Ru(0001) with a quarter monolayer of atomic oxygen adsorbed at hcp hollows in a (2×2) arrangement, surface Ru atom (bonded to H, O and 9 Ru; 1.2 Å below the adsorbate-free surface's top heavy atom) beside reacted PhSH (split into C6H5S (on O and Ru) and H (on Ru)), surface concentration Γ = 0.99 nm⁻² by r²SCAN on r²SCAN+rVV10 geometries (remark: other products may be lower) => Bader charge of Ru (ground state) 0.31 e, Bader charge of Ru (with the core hole, counting its charge) -0.02 e